Sb2Te3Se2 (Cm) / B1WC (remark: doubtful) / computed band gap Eg: 0.67 eV
ordered AlP0.6As0.4 (Cm, monoclinic), (010) slab, 5.9 Å thin film / DFT-HSE06 / computed band gap Eg: 1.02 eV
L12 AgCu3, (111) slab, 6.4 Å thin film / DFT-HSE06 / computed band gap Eg: 0.00 eV
Sr3Ca4Zn (P4/mmm) / DFT-PBEsol / computed band gap Eg: 0.00 eV
Ni4In2SnBi5 (P-42m, tetragonal) / DFT-r2SCAN / computed band gap Eg: 0.00 eV
Rb2KOCl (Cmcm, orthorhombic), (110) slab, 11.8 Å thin film / HSE12s / computed band gap Eg: 1.80 eV
Mg5In6Ga (Immm, orthorhombic), (001) slab, 6.7 Å thin film / DFT-HSE06 / computed band gap Eg: 0.00 eV
RhAsS (P213, cubic) / r²SCAN+D3(BJ)-ATM / computed band gap Eg: 1.45 eV; vs lab value: RhAsS (phase not stated): band gap = 1.2 eV
TiRuCoGe (F-43m, cubic) / DFT-HSE06 / computed band gap Eg: 0.00 eV
MgScZn3 (Cmcm), (001) surface, 6.5 Å film / DFT-HSE06 / computed band gap Eg: 0.00 eV
CoGa2 (Fddd, orthorhombic), (010) slab, 6.5 Å thin film / DFT-HSE06 / computed band gap Eg: 0.00 eV
Ta6RhPt5 (Immm, orthorhombic), (001) slab, 11.8 Å thin film / HISS / computed band gap Eg: 0.00 eV